First-principles data

HSE06 hybrid DFT predicts that the (10-10) surface of TiRhAs (P-62m) (16.7 Å film) has a work function of 3.9 eV. GGA-PBEsol gives Co6 Si6 Ti1(10$\bar{1}$1) (P6/mmm) (10.9 Å thick layer) a work function of 5.1 eV. r2SCAN+SOC gives Pd7 Ti3(100) (C2/m) (20.6 Å thick layer) a work function of 3.6 eV. HSE06 hybrid DFT predicts that Co2 Pd1 Ti2(100) (P4/mbm) (6.7 Å thick layer) has a work function of 3.8 eV. HSE06 hybrid DFT predicts that Ag1 Cu2(11$\bar{2}$0) (P$\bar{3}$m1) (4.0 Å thick layer) (remark: doubtful) has a work function of 4.3 eV. HSE06 hybrid DFT predicts that O6 Ta2 Ti1(001) (P4$_2$/mnm) (17.8 Å thick layer) has a work function of 3.5 eV. HSE06 hybrid DFT predicts that Ag1 Ga2 Pt2(100) (P4/mbm) (11.1 Å thick layer) has a work function of 5.0 eV. HSE06 hybrid DFT predicts that Co4 Pt1(110) (I4/m) (4.0 Å thick layer) has a work function of 4.0 eV. GGA-PBEsol gives a (100) film of LaIr2Al2 (about 8 Å thick (on the ordered crystal's own axes)) a work function of 4.0 eV. r2SCAN meta-GGA predicts that a (110) thin film of Co1 Ir2 (~9 Å thick ({100} of the parent cubic lattice), outermost Co replaced by Fe) (remark: doubtful) has a work function of 5.3 eV. GGA-PBEsol gives the (11-20) surface of CdBiSb (P3m1) (6.4 Å film) a work function of 4.0 eV. HSE06 hybrid DFT gives a (10$\bar{1}$0) thin film of Cu2 Rh1 Sc3 (roughly 8 Å in thickness, corresponding to a {211} face of the cubic parent) a work function of 3.4 eV. HSE06+D3(BJ) gives a two-dimensional (2D) nanosheet of As1 S4 Ti1 (P2/m) (1 ML) (remark: doubtful) a work function of 6.1 eV. GGA-PBEsol gives B1 Pd6 Y2(10$\bar{1}$1) (R$\bar{3}$m) (9.7 Å thick layer) a work function of 4.5 eV. HSE06 hybrid DFT predicts that Co2 Si2 Y1(100) (I4/mmm) (5.7 Å thick layer) has a work function of 4.0 eV. GGA-PBEsol gives Co1 Ni1 Si1(110) (Pnma) (8.8 Å thick layer) a work function of 4.8 eV.